Computed values

Interstitial C at the 1/2⟨111⟩ screw dislocation in Fe (space group Im-3m) (Burgers vector 1/2⟨111⟩, line along ⟨111⟩, one defect per 7.4 Å of line) was studied in RPBE (remark: functionals differ widely in iron), where its Hirshfeld moment on the C atom at the dislocation core equals 0.12 μ_B.